At the r2SCAN+U+rVV10 level, TiSnO2 (P21) shows a volumetric mass density of 5.03 g/cc, a ΔE vs. competing phases of 59 meV/atom and a N(E_F) of 0.03 per eV per atom. At the r²SCAN level, LaHf4Mo2 (P3) shows a volumetric mass density of 11.21 g/cc, a ΔE vs. competing phases of 69 meV/atom, a cohesive energy of the solid of 5.81 eV atom⁻¹ and a N(E_F) of 0.81 per eV per atom. According to r2SCAN+rVV10, RhVS4 (P2_1/m) has a volumetric mass density of 4.64 g/cc, a ΔE vs. competing phases of 115 meV/atom, a cohesive energy of the solid of 4.57 eV atom⁻¹ and a N(E_F) of 0.17 per eV per atom. According to r2SCAN+U, BaMgVF6 (P-31m) has a volumetric mass density of 3.89 g/cc and a ΔE vs. competing phases of 25 meV/atom. At the r²SCAN level, SrTiC (P4_2/m) shows a volumetric mass density of 3.78 g/cc, a ΔE vs. competing phases of 384 meV/atom, a cohesive energy of the solid of 4.97 eV atom⁻¹ and a N(E_F) of 0.48 per eV per atom. According to r2SCAN+rVV10, YBi2SbTe6 (P21/c) has a volumetric mass density of 6.67 g/cc, a ΔE vs. competing phases of 11 meV/atom and a cohesive energy of the solid of 3.30 eV atom⁻¹. According to r²SCAN, TaNiSn (F-43m) has a volumetric mass density of 11.25 g/cc, a ΔE vs. competing phases of 142 meV/atom, a cohesive energy of the solid of 5.38 eV atom⁻¹ and a N(E_F) of 0.83 per eV per atom. At the r2SCAN+D4 level, Y2IrAuBi2 (P-4m2) shows a volumetric mass density of 10.78 g/cc, a ΔE vs. competing phases of -23 meV/atom and a N(E_F) of 0.02 per eV per atom. At the r²SCAN level, LiBe4In4Al5Si6N20 (Pc) shows a volumetric mass density of 4.40 g/cc, a ΔE vs. competing phases of 50 meV/atom and a cohesive energy of the solid of 5.34 eV atom⁻¹. At the r2SCAN+rVV10 level, Mg2Fe2Se5 (C2) shows a volumetric mass density of 4.08 g/cc, a ΔE vs. competing phases of 94 meV/atom and a cohesive energy of the solid of 3.77 eV atom⁻¹. According to r²SCAN, MgB2O4 (P-42m) has a volumetric mass density of 3.15 g/cc and a cohesive energy of the solid of 6.16 eV atom⁻¹. According to r²SCAN, CuGa3O5 (P2_1/m) has a volumetric mass density of 6.05 g/cc, a ΔE vs. competing phases of 21 meV/atom and a cohesive energy of the solid of 4.77 eV atom⁻¹. At the r²SCAN level, GeTaO4 (Pnna) shows a volumetric mass density of 7.55 g/cc, a ΔE vs. competing phases of 77 meV/atom and a cohesive energy of the solid of 6.27 eV atom⁻¹. According to r2SCAN+rVV10, Mg3SnP2Se2 (Pmc2_1) has a volumetric mass density of 3.37 g/cc, a ΔE vs. competing phases of 17 meV/atom and a cohesive energy of the solid of 3.60 eV atom⁻¹. At the r²SCAN level, MnAs (P6_3/mmc) shows a volumetric mass density of 6.04 g/cc, a ΔE vs. competing phases of 36 meV/atom, a cohesive energy of the solid of 3.46 eV atom⁻¹ and a N(E_F) of 0.33 per eV per atom. As measured, MnAs (phase not stated) has a density of 6.18 g/cm³ (hexagonal). According to r2SCAN+rVV10, NiHfS3 (R-3) has a volumetric mass density of 6.02 g/cc, a ΔE vs. competing phases of 66 meV/atom and a cohesive energy of the solid of 5.39 eV atom⁻¹.